Simulation summary

Au5Ba2Ga3 (#72) by r²SCAN → states at the Fermi level 0.50 per eV per atom
GaLiNi (#194) by r²SCAN → states at the Fermi level 0.49 per eV per atom
IrPd2Sc3 (#123) by r²SCAN → states at the Fermi level 0.52 per eV per atom
MgZrAuZn (F-43m) by r²SCAN → states at the Fermi level 0.39 per eV per atom
Zr4TiBi (C2/c) by r²SCAN → states at the Fermi level 1.01 per eV per atom
Hf2OZr (#52) by r²SCAN → states at the Fermi level 0.41 per eV per atom
CoSnZr (#189) by r²SCAN → states at the Fermi level 0.22 per eV per atom
InPt4Rh4 (#139) by r²SCAN → states at the Fermi level 1.29 per eV per atom
Fe12Sc (#139) by r²SCAN → states at the Fermi level 0.48 per eV per atom
Fe4La3Si4 (#217) by r²SCAN → states at the Fermi level 0.93 per eV per atom
CuGaRh2 (#123) by r²SCAN → states at the Fermi level 1.08 per eV per atom
Mn3Ru (#63) by r²SCAN → states at the Fermi level 0.62 per eV per atom
BiCoMg14 (#187) by r²SCAN → states at the Fermi level 0.39 per eV per atom
Y4Mg5Ni2 (P2/m) by r²SCAN → states at the Fermi level 0.70 per eV per atom
CaZn4 (Cmcm) by r²SCAN → states at the Fermi level 0.49 per eV per atom
Au2Si4Y3Zn2 (#71) by r²SCAN → states at the Fermi level 0.32 per eV per atom